a-SiO2 (4.1 OH/nm²), loss peak (mostly the scissor of CH2 bonded to two C) in the infrared difference spectrum (after less before, reacting groups only, field normal to the surface, 20 cm-1 line width) of the step O-H* + O-Ru(EtCp)* → (O)2Ru* + EtCpH (earlier: Ru(EtCp)(dmpd) binds at O-H and loses dmpd as Hdmpd; dmpd = 2,4-dimethylpentadienyl), in-plane cell area of 1.5 nm² by r2SCAN+rVV10 (remark: such values missed their lab check in r2SCAN+rVV10; one small patch, and a learned potential made the glass; the product may have lower forms) → harmonic normal-mode frequency 1460 cm^-1